Calculations on perovskite BaTiO₃:Sn (1 Sn_Ti per 8 f.u.) (stress σ = 0) with r2SCAN+rVV10 (remark: not checked against measurements) yield a ΔE vs. 0.875 BaTiO₃ (perovskite) + 0.125 BaSnO₃ (perovskite) of -5.7 meV per formula unit. Calculations on the aqueous-phase oxidation, with HO₂⁻ as the oxidant, of the germanium–silicon bond in the Ge(OSiH₃)₂(SiH₃)-SiH₃ cluster used to model SiGe under its native oxide (with 3 extra water molecules treated explicitly, 1 mol L⁻¹ etchant, oxidation via a multistep mechanism) with PBE0-D3(BJ)/SMD//B3LYP-D4 (remark: this method missed its lab check; ωB97M-V's barriers for Ge and SiGe are far above those from measured etch rates) yield a Gibbs free energy barrier at 25 °C (largest rise from the reactants or any preceding minimum) of 28.0 kJ mol⁻¹ and a log10 of the reaction rate per bond in 1/s from the Eyring equation at 25 °C with 1 M etchant of 7.9.